compound & space group & case & functional & work function [eV] \\
\hline
CaAg2 & Imma & (011) surface, top layer Ag, then CaAg & r2SCAN & 3.54 \\
Sc3MgRh2 & P4/mmm & (101) surface, ending in Rh over Sc & r2SCAN & 3.58 \\
Cr3Ga & Pm-3n & (111) surface, top layer a half layer of Cr, then Ga & r2SCAN & 4.00 \\
TbWC2 & Pnma & (001) surface, ending in C over W & r2SCAN & 4.34 \\